First-principles data

barium hydride iodide (BaHI) [P4/nmm] | G0W0 with spin-orbit coupling | calculated band gap 4.49 eV